Computed values

HSE06 gives a neutral Mg antisite on the Y site in MgLa$_{2}$Y [#12] (32-atom host supercell) a DOS near E$_{F}$ (about ±0.4 eV) of 0.999 states/eV per atom.